Within GGA-PBEsol, WRhNi2 (I4/mmm, no. 139) is found to have a lowest zone-centre optic mode frequency (negative when imaginary) of 141.2 cm-1. Within SevenNet-l3i5 (machine-learned potential), HfZr2PdNi3As4 (Pm, no. 6) is found to have a lowest zone-centre optic mode frequency (negative when imaginary) of 71.66 cm-1. UPTe (P4/nmm) was studied in GGA-PBEsol, where its lowest zone-centre optic mode frequency (negative when imaginary) equals 35.97 cm-1. Ti2Pd3Au4 (C2/m, no. 12) was studied in PET-MAD-S 1.6 (machine-learned potential), where its lowest zone-centre optic mode frequency (negative when imaginary) equals 64.20 cm-1. Within PET-OMAD-S (machine-learned potential), SrPdSn2 (Pnma, no. 62) is found to have a lowest zone-centre optic mode frequency (negative when imaginary) of 40.90 cm-1. CoPtNi2Cu4 (I4mm, no. 107) was studied in PET-OMat-S (machine-learned potential), where its lowest zone-centre optic mode frequency (negative when imaginary) equals 104.1 cm-1. TcPt3O6 (Cmmm, no. 65) was studied in HSE, where its lowest zone-centre optic mode frequency (negative when imaginary) equals 142.2 cm-1. Within PET-MAD-S 1.6 (machine-learned potential), Ba3Al3CdAu4 (Cm) is found to have a lowest zone-centre optic mode frequency (negative when imaginary) of 39.91 cm-1. Within PET-OMat-S (machine-learned potential), Ba2MgHgO4 (P2/m, no. 10) is found to have a lowest zone-centre optic mode frequency (negative when imaginary) of 34.13 cm-1. Mg3Ga3Si2SbO14 (P321, no. 150) was studied in MACE-MPA-0+D3(BJ) (machine-learned potential), where its lowest zone-centre optic mode frequency (negative when imaginary) equals -136.3 cm-1. V5Fe (Cmmm, no. 65) was studied in GGA-PBEsol, where its lowest zone-centre optic mode frequency (negative when imaginary) equals 154.9 cm-1. Ba3SrGe2O8 (Amm2, no. 38) was studied in MACE-MPA-0 (machine-learned potential), where its lowest zone-centre optic mode frequency (negative when imaginary) equals 91.35 cm-1. Within PET-OMAD-S (machine-learned potential), HgInGa4Se8 (P-42m) is found to have a lowest zone-centre optic mode frequency (negative when imaginary) of 39.80 cm-1. ZrTi5Ga2O2 (Amm2, no. 38) was studied in MACE-MPA-0 (machine-learned potential), where its lowest zone-centre optic mode frequency (negative when imaginary) equals 108.1 cm-1. Within r²SCAN+D3(BJ), C20H14N2O8 (P-1, no. 2) (at 4 GPa) is found to have a lowest zone-centre optic mode frequency (negative when imaginary) of 57.92 cm-1. Zn2HfGeO6 (R3, no. 146) was studied in SevenNet-0 (machine-learned potential), where its lowest zone-centre optic mode frequency (negative when imaginary) equals 59.99 cm-1. Al7PN2Sb4 (R3m) was studied in PET-OMAD-S (machine-learned potential), where its lowest zone-centre optic mode frequency (negative when imaginary) equals -62.94 cm-1. La2Pd4GeSb3 (P-4m2, no. 115) was studied in GGA-PBEsol, where its lowest zone-centre optic mode frequency (negative when imaginary) equals 20.81 cm-1. AlBN2 (P-4m2, no. 115) (+1.5% biaxial strain in the (110) plane) was studied in GGA-PBEsol, where its lowest zone-centre optic mode frequency (negative when imaginary) equals 227.3 cm-1, its orientationally averaged electronic relative permittivity εr,∞ equals 4.856 and its n_avg (long-wavelength limit, mean over directions) equals 2.204. In2Ga3N4Sb (R3m) was studied in PET-OMat-S (machine-learned potential), where its lowest zone-centre optic mode frequency (negative when imaginary) equals 27.45 cm-1. Within Stillinger-Weber (force field), Cd7STe6 (R3m, no. 160) is found to have a lowest zone-centre optic mode frequency (negative when imaginary) of 23.02 cm-1. CrIrGa (P3m1, no. 156) was studied in GGA-PBEsol (remark: doubtful), where its lowest zone-centre optic mode frequency (negative when imaginary) equals 88.70 cm-1. Within MACE-MPA-0 (machine-learned potential), Zr7Rh6 (R-3m, no. 166) is found to have a lowest zone-centre optic mode frequency (negative when imaginary) of 60.12 cm-1. Within PET-OMat-S+D3(BJ) (machine-learned potential), CClN (Pmmn, no. 59) (at 3 GPa) is found to have a lowest zone-centre optic mode frequency (negative when imaginary) of 92.47 cm-1.